compound  case  functional  remark  result
entrance-channel complex of the gas-phase MoCl4 + N2H4 → Mo(NH2NH)Cl3 + HCl protolysis  triplet  ωB97X-D3(BJ)  -  scissile Mo–Cl bond distance 2.26 Å; MBO of the Mo–Cl bond that breaks in the reaction 1.03; scissile H–N bond distance 1.02 Å; MBO of the H–N bond that breaks in the reaction 0.98; r_Mo–N (bond formed during the reaction) 2.25 Å; Mayer bond order for the molybdenum–nitrogen bond established in the course of the reaction 0.50
β polymorph of Si3N4 with 6.0 OH and 6.0 NH per nm² on its (0001) facet  recoil ejection of OH from the surface, kick along the outward normal to the group OH as a whole, which has 1 O-Si bond to the surface and whose O is outermost, 1.50 nm² cell at 0 K  r2SCAN molecular dynamics  not checked against measurements  estimated kinetic energy of outward center-of-mass motion of escaped OH for a recoil of 7.048 eV 0.23 eV; estimated kinetic energy of outward center-of-mass motion of escaped OH for a recoil of 8.592 eV 2.02 eV